Calculated properties

compound & system & functional & remark & EB(W 4f7/2) (EF = 0, calibrated to one experimental line) [eV] & W 4f7/2 relative binding energy (substrate line set to zero) [eV] \\
\hline
adsorbate-free W (110) facet & surface W atom (bonded to 10 W, and to 2 C and O of the adsorbate; 0.1 Å above the adsorbate-free surface's top heavy atom) beside the adsorbed product of the step CCTBA → CO* + C11H10Co2O5* (CCTBA dissociates at its Co-C bond), adsorption density 0.88 nm⁻² & RPBE ΔSCF on r2SCAN+rVV10 geometries & its lab check passed, but had no case like this; the product may have lower forms & 31.54 & 0.14 \\